Calculated properties

1. NbTi2Hf2N5 in Imm2, (010) surface plane, 6.6 Å film: PBE (remark: doubtful: it includes the strain energy of another functional's geometry) surface energy 1.36 J/m2
2. A15 IrTi3 in Pm-3n: PBEsol lattice constant a 4.952 Å [expt.: a = 5.009 Å (A15)]
3. Al2GaSb3 in P3m1, neutral Sb-on-Ga antisite, 24-atom cell, from the pure elements: PBE+D3 (remark: doubtful: it includes the strain energy of another functional's geometry) formation energy 1.78 eV
4. Al3Rh2Ir in C2/m, Sn substituting for Al (next to 2 Ir and 6 Rh), 1 in 12: TPSS density of states within about 0.4 eV of the Fermi level 0.356 states/eV per atom
5. AlInSeTe in P3m1: HSE06 theoretical widest gap near the Fermi level 1.087 eV, theoretical gap between filled and empty levels 1.087 eV
6. LiFeO2 (lithium iron(III) oxide) in R-3m: r²SCAN largest spin moment on one atom 3.847 μB [expt.: LiFeO2 (tetragonal, I41/amd): ordered moment = 4.5 μB (for Fe, 77 K)]
7. ZnMgSe2 in P3m1, (11-20) surface plane, 6.1 Å film: PBEsol electron affinity 3.48 eV
8. B2 FeCo in Pm-3m, (110) surface plane, 11.9 Å film: PBEsol magnetic moment 2.26 μB/atom
9. CdSnSSe in R3m, ultrathin sheet, 1 layer: LDA (remark: doubtful) electron affinity 4.81 eV
10. B3 titanium carbide, N substituting for C, 25% N: PBE theoretical widest gap near the Fermi level 0.417 eV, theoretical gap between filled and empty levels 0.000 eV
11. FeMnGe2 in P21: LDA density of states within about 0.2 eV of the Fermi level 0.698 states/eV per atom, spin polarisation near the Fermi level -63.57 %, largest spin moment on one atom 2.138 μB
12. α-germanium telluride, neutral Ge-site vacancy, under +1% of biaxial strain in the (0001) plane, 32-atom cell, Te-rich: LAK (remark: doubtful: it includes the strain energy of another functional's geometry) formation energy 0.06 eV